ruthenium monosilicide (RuSi) (space group Pm$\bar{3}$m, cubic), Cr impurity, chemical potentials bounded by the elemental phases or spontaneous vacancy formation, competing compounds not considered / optB86b-vdW on r²SCAN geometries (remark: not checked against measurements; this route is in doubt) / activation energy for interstitial diffusion at equilibrium under Ru-rich conditions, referenced to the most stable site 6.22 eV / activation energy for interstitial diffusion at equilibrium under Si-rich conditions, referenced to the most stable site 6.82 eV
NbN (space group P-6m2), dissolved Fe, rich limits set by the pure elements or spontaneous vacancies, ignoring other compounds / PBEsol on r²SCAN geometries (remark: not checked against measurements) / activation energy for interstitial diffusion at equilibrium under Nb-rich conditions, referenced to the most stable site 6.47 eV / activation energy for interstitial diffusion at equilibrium under N-rich conditions, referenced to the most stable site 9.13 eV
tungsten carbide (WC) (space group P$\bar{6}$m2, hexagonal), V impurity, chemical potentials bounded by the elemental phases or spontaneous vacancy formation, competing compounds not considered / RPBE on r²SCAN geometries (remark: not checked against measurements) / activation energy for interstitial diffusion at equilibrium under W-rich conditions, referenced to the most stable site 10.32 eV / activation energy for interstitial diffusion at equilibrium under C-rich conditions, referenced to the most stable site 10.73 eV
zirconium nitride (ZrN) (space group Fm$\bar{3}$m, cubic), Re impurity, chemical potentials bounded by the elemental phases or spontaneous vacancy formation, competing compounds not considered / RPBE on r²SCAN geometries (remark: not checked against measurements) / activation energy for interstitial diffusion at equilibrium under Zr-rich conditions, referenced to the most stable site 6.48 eV / activation energy for interstitial diffusion at equilibrium under N-rich conditions, referenced to the most stable site 8.45 eV
titanium monosilicide (TiSi) (space group Pnma, orthorhombic), In impurity, chemical potentials bounded by the elemental phases or spontaneous vacancy formation, competing compounds not considered / DFT (r2SCAN) (remark: not checked against measurements) / activation energy for interstitial diffusion at equilibrium under Ti-rich conditions, referenced to the most stable site 7.44 eV / activation energy for interstitial diffusion at equilibrium under Si-rich conditions, referenced to the most stable site 5.83 eV